Task: estimate the r2SCAN meta-GGA result for LaAu2Zn in #62.
Answer: reflectance (λ = 450 nm) 51 %, reflectance (λ = 550 nm) 58 %, reflectance (λ = 633 nm) 60 % and reflectance (λ = 650 nm) 61 %

Q: What does r2SCAN meta-GGA give for Sc4SiAsSe2 in #10?
A: The reflectance (λ = 450 nm) is 35 %, the reflectance (λ = 550 nm) is 39 %, the reflectance (λ = 633 nm) is 41 % and the reflectance (λ = 650 nm) is 41 %.